{"formula": "ZnSn2Bi", "sg": "R3m", "case": "(11-20) surface, 6.5 Å film", "xc": "PET-MAD-S 1.6 (machine-learned potential)", "surface energy [J/m2]": 0.34}
{"formula": "Mn2ZnO6", "sg": "P-31m", "case": "(10-11) surface, 11.9 Å film", "xc": "vdW-DF-cx", "remark": "doubtful: it includes the strain energy of another functional's geometry", "surface energy [J/m2]": 0.76}
{"formula": "ScRhPtZn (110) surface", "sg": "No. 216", "case": "slab thickness = 6.6 Å", "xc": "DFT (LDA)", "remark": "doubtful: it includes the strain energy of another functional's geometry", "surface energy [J/m2]": 2.02}
{"formula": "LuTaO4 (110) surface", "sg": "No. 12", "case": "slab thickness = 11.3 Å", "xc": "r2SCAN+rVV10", "surface energy [J/m2]": 0.94}
{"formula": "Cd3STe2 (11-20) surface", "sg": "No. 156", "case": "slab thickness = 11.1 Å", "xc": "PBEsol+D3(BJ)", "remark": "doubtful: it includes the strain energy of another functional's geometry", "surface energy [J/m2]": 0.44}
{"formula": "InGa4AsSb4 (11-20) surface", "sg": "No. 160", "case": "slab thickness = 4.3 Å", "xc": "DFT (LDA)", "remark": "doubtful: it includes the strain energy of another functional's geometry", "surface energy [J/m2]": 0.52}
{"formula": "Ba2HgO2Br2", "sg": "C2/m", "case": "(010) surface, 4.2 Å film", "xc": "DFT-r2SCAN", "surface energy [J/m2]": 0.40}
{"formula": "La2FeGe4 (010) surface", "sg": "No. 38", "case": "slab thickness = 8.7 Å", "xc": "DFT-HSE06", "remark": "doubtful: it includes the strain energy of another functional's geometry", "surface energy [J/m2]": 1.45}